First-principles data

amorphous Ga-Zn mixed oxide with a molar Ga-to-Zn ratio of 1:1, Ga atom (bonded to 4 O; 3.75 Å from the defect) at an O vacancy with one H 2.2 Å away (charge -1; as H on metal; the missing O was bonded to 1 Ga and 3 Zn; the metals nearest to the vacant site are Ga at 1.5 Å, Zn at 1.7 Å, Zn at 1.8 Å, Zn at 2.0 Å and Ga at 3.3 Å) by HSE06 on r²SCAN geometries (remark: such values missed their lab check; a learned potential made the glass; metals trap two of the electrons; the sign means little, as η is near 1) → ⁷¹Ga QCC (C_Q) -21.7 MHz
non-crystalline In–Ga–Zn oxide with [In]:[Ga]:[Zn] = 2:3:1, Ga atom (bonded to 5 O at 1.89 to 2.02 Å), sample 3, generated by quenching, no defect introduced by LAK on r²SCAN geometries (remark: such values missed their lab check; a learned potential made the glass) → ⁷¹Ga QCC (C_Q) 15.1 MHz
amorphous In-Ga mixed oxide with a molar In-to-Ga ratio of 1:1, Ga atom (with a share of the trapped electrons; neighbours O at 1.85 and 1.88 Å; H at 1.60 Å; nearest metal In at 2.57 Å; 1.27 Å from the defect) at an O vacancy with one H 2.4 Å away (charge -1; as H on metal; the missing O was bonded to 1 In and 2 Ga; the metals nearest to the vacant site are Ga at 1.3 Å, In at 1.9 Å, Ga at 2.2 Å, Ga at 3.6 Å and In at 3.6 Å) by LAK on r²SCAN geometries (remark: such values missed their lab check; a learned potential made the glass; metals trap two of the electrons, and in HSE06 such forms are almost never as stable as charge +1; the sign means little, as η is near 1) → ⁷¹Ga QCC (C_Q) -16.6 MHz, asymmetry parameter of the nuclear quadrupole interaction 0.86
amorphous In-Ga mixed oxide with a molar In-to-Ga ratio of 1:5, Ga atom (bonded to 4 O; 3.87 Å from the defect) at an O vacancy holding one H (charge +1; as H on metal; the missing O was bonded to 3 Ga; nearest metals Ga at 1.5 Å, Ga at 1.9 Å, Ga at 3.4 Å, Ga at 3.6 Å and Ga at 3.6 Å) by HSE06 on r²SCAN geometries (remark: such values missed their lab check; a learned potential made the glass; includes a lasting rearrangement of the glass) → ⁷¹Ga QCC (C_Q) 22.5 MHz
amorphous Ga-Zn mixed oxide with a molar Ga-to-Zn ratio of 5:1, Ga atom (bonded to 4 O and 1 H; to 5 O without the defect; 1.74 Å from the defect) at interstitial H (charge -1; as H on metal; nearest metals Zn at 1.7 Å, Ga at 1.7 Å, Zn at 2.5 Å, Ga at 2.9 Å and Ga at 3.1 Å) by LAK on r²SCAN geometries (remark: such values missed their lab check; a learned potential made the glass; usually not the lowest form at this charge) → ⁷¹Ga QCC (C_Q) -25.0 MHz
amorphous In-Ga mixed oxide with a molar In-to-Ga ratio of 1:2, Ga atom (bonded to 5 O; 2.79 Å from the defect) at an O vacancy (charge +2; the missing O was bonded to 1 In and 2 Ga; nearest metals In at 2.4 Å, Ga at 2.5 Å, Ga at 2.6 Å, Ga at 2.8 Å and Ga at 3.2 Å) by HSE06 on r²SCAN geometries (remark: such values missed their lab check; a learned potential made the glass; includes a lasting rearrangement of the glass) → ⁷¹Ga QCC (C_Q) -21.3 MHz
amorphous Ga2O3, Ga atom (bonded to 4 O; to 5 O without the defect; 2.10 Å from the defect) at an O vacancy (charge +2; the missing O was bonded to 3 Ga; nearest metals Ga at 1.7 Å, Ga at 2.1 Å, Ga at 2.8 Å, Ga at 3.1 Å and Ga at 3.6 Å) by LAK on r²SCAN geometries (remark: such values missed their lab check; a learned potential made the glass; includes a lasting rearrangement of the glass) → ⁷¹Ga QCC (C_Q) -12.9 MHz
amorphous Ga-Zn mixed oxide with a molar Ga-to-Zn ratio of 2:1, Ga atom (bonded to 4 O; 2.56 Å from the defect) at interstitial H (charge +1; as a hydroxyl; nearest metals Ga at 2.5 Å, Ga at 2.6 Å, Ga at 2.7 Å, Zn at 2.9 Å and Ga at 2.9 Å) by HSE06 on r²SCAN geometries (remark: such values missed their lab check; a learned potential made the glass; includes a lasting rearrangement of the glass) → ⁷¹Ga QCC (C_Q) 19.7 MHz
non-crystalline In–Ga–Zn oxide with [In]:[Ga]:[Zn] = 1:4:1, Ga atom (bonded to 5 O at 1.87 to 2.01 Å), sample 5, generated by quenching, no defect introduced by LAK on r²SCAN geometries (remark: such values missed their lab check; a learned potential made the glass) → ⁷¹Ga QCC (C_Q) -13.9 MHz
non-crystalline In–Ga–Zn oxide with [In]:[Ga]:[Zn] = 1:1:4, Ga atom (bonded to 4 O; 3.13 Å from the defect) at interstitial H (charge -1; as H on metal; nearest metals Zn at 1.6 Å, Zn at 1.7 Å, Ga at 3.0 Å, Ga at 3.1 Å and Zn at 3.6 Å) by r2SCAN meta-GGA (remark: such values missed their lab check; a learned potential made the glass; usually not the lowest form at this charge) → ⁷¹Ga QCC (C_Q) 15.5 MHz, asymmetry parameter of the nuclear quadrupole interaction 0.82